Computed values

hybrid DFT (HSE06) run on diamond-cubic germanium, S at a substitutional site paired with Sb at a substitutional site (SGe–SbGe), minimum-energy configuration at every charge state finished: lowest principal value of the elastic dipole tensor for q = +1, EF = E_VBM (positive = expansive) = 1.3 eV, intermediate principal value of the force dipole tensor (elastic dipole, positive for dilation of the crystal) in the +1 charge state, EF at the valence band top = 1.3 eV, largest principal value of the elastic dipole tensor in charge state +1 with the Fermi level at the VBM (positive for lattice expansion) = 13.3 eV
RPBE-D3//r2SCAN+rVV10 run on HBr on β-Si3N4(10-10) with surface coverages of 4.5 NH2/nm² and 4.5 NH/nm², coverage 0.76 per nm², reacted: split into Br (unbound) and H (on N), 1 Br-H bond opened (remark: not checked against measurements; other products may be lower) finished: reactive adsorption energy relative to the gas-phase molecule (negative = exothermic) = -1.66 eV
DFT (r2SCAN) run on hexagonal vanadium(III) nitride (space group P-6m2, no. 187), Si on the vanadium site (Si(V)) (remark: not checked against measurements) finished: solution energy of Si relative to bulk Si and bulk V = 4.03 eV
DFT (r2SCAN) run on hexagonal La2O3 (space group P-3m1), Al on La's site next to Zr on La's site, charge -1, C1 symmetry, local vibrational mode: the 4th highest of 4 found about its light atoms, mainly a stretch of O-Al (remark: its lab check passed, but had no case like this) finished: Δω_harm (¹⁶O → ¹⁸O at an O site 1.82 Å from the defect Al) = -15.8 cm-1
B3LYP-D4/C-PCM run on Hf–O bond cleavage in Hf(OH)3-OHf(OH)3 (a cluster model of HfO2) by HF2⁻ in aqueous solution, explicit solvation by 3 further H2O, 1 mol dm⁻³ etchant, mechanism in which the metal first coordinates the new ligand (remark: this method missed its lab check; the metal has fewer neighbors than in many solids, so may react far more easily than its film; the metal may hold too few waters; ωB97M-V's barriers on metals are below measured ones; forms with a further bridge, which can be much lower, were left out) finished: Gibbs free energy at 25 °C of the upper point relative to the lower point (points taken from the ωB97M-V barrier) = 52.8 kJ mol⁻¹
DFT (r2SCAN) run on cubic cobalt monoaluminide (space group Pm-3m, no. 221), uniaxial tension along [100] superimposed on a constant hydrostatic pressure of 4 GPa, other stress components relaxed, stress and strain relative to the hydrostatic state (remark: run without spin, though a magnetic state lies lower at the highest stress; past the first instability in r2SCAN) finished: lateral strain in the [010] direction at 27.5% elongation = -7.7 %, lateral strain in the [010] direction at 30% elongation = -8.3 %, lateral strain in the [010] direction at 32.5% elongation = -8.7 %, lateral strain in the [010] direction at 35% elongation = -9.1 %, lateral strain in the [010] direction at 37.5% elongation = -9.5 %, lateral strain in the [010] direction at 40% elongation = -9.8 %
optB86b-vdW on r2SCAN geometries run on hexagonal pentatitanium trisilicide (space group P6_3/mcm, no. 193), Nb in solid solution, element-rich limits at μi = μi(pure element) or where a vacancy formation energy reaches zero, other compounds neglected (remark: not checked against measurements) finished: activation energy for interstitial diffusion at equilibrium under Ti-rich conditions, referenced to the most stable site = 3.20 eV, activation energy for interstitial diffusion at equilibrium under Si-rich conditions, referenced to the most stable site = 4.44 eV
DFT (r2SCAN) run on Ti at the Σ3 symmetric tilt boundary with (112) boundary plane and [1-10] tilt axis in fcc Ir, solute coverage of one atom per 0.72 nm² (remark: this method missed its lab check) finished: solute binding energy at the most stable site relative to a substitutional site in bulk Ir, negative if bound = 0.11 eV
r2SCAN+rVV10 run on Na2Si2O5 (amorphous), one H2O molecule, site of lowest insertion energy in one supercell, nearest atom of the unperturbed glass 1.88 Å from its center, tightest contact H–O 1.55 Å, thermal motion neglected (remark: a learned potential made the glass; bonds of the glass change; for the intact gas, which may also react with the glass) finished: maximum guest harmonic frequency in the frozen-host approximation = 3070 cm-1, harmonic wavenumber ν̃ of the 2nd highest guest mode in a rigid glass matrix = 2850 cm-1, 3rd highest harmonic frequency of the guest (host atoms fixed) = 1710 cm-1, 4th highest harmonic vibrational wavenumber of the guest in the rigid glass = 1070 cm-1, 5th highest harmonic vibrational wavenumber of the guest in the rigid glass = 960 cm-1, 6th highest harmonic vibrational wavenumber of the guest in the rigid glass = 800 cm-1
PBEsol on r2SCAN geometries run on cubic columbium carbide (space group Fm-3m, no. 225), vacancy-assisted Mg migration, substituting for Nb, as a complex with a vacant Nb site (remark: the same calculation in r2SCAN missed its lab check; the ideal crystal is unstable in this method) finished: activation energy of diffusion at a fixed vacancy concentration = 5.34 eV
ωB97M-V/SMD//B3LYP-D4 with 12 explicit outer waters run on [Au(C2H2N3)2]− in water, linear, singlet, ligand bound by 2 ring N; ligand, in any protonation state: 1,2,4-triazole finished: total IAO charge on the outer water molecules = -0.45 e
rev-vdW-DF2 run on SiBrI3/C49-TiSi2(021) (Si-terminated, a < c < b) (remark: some starts fell apart, so it may be short-lived) finished: zero-point energy change on adsorption (ΔZPE) = 0.01 eV, adsorbate net charge from Bader charge analysis = -0.03 e, ΔΦ upon adsorption (1 adsorbate per 1.36 nm²) = -0.10 eV, highest harmonic vibrational frequency of the adsorbate = 436 cm-1